We ran PBEsol ΔSCF on r2SCAN+rVV10 geometries on a surface Rh atom (bonded to 9 Rh, and to C and Ga of the adsorbate; 0.2 Å above the adsorbate-free surface's top heavy atom) beside reacted GaEt3 (split into C2H5Ga (on Rh) and 2 × C2H5 (on Rh)) on adsorbate-free Rh (111) facet (surface coverage 1.01 nm⁻²) (remark: its lab check passed, but had no case like this; other products may be lower) and found that its Rh 3d5/2 core-electron binding energy (CEBE) from E_F on a scale anchored to one measured line is 307.08 eV and its binding energy offset of the rhodium 3d5/2 photoemission peak from the substrate's own peak is -0.14 eV.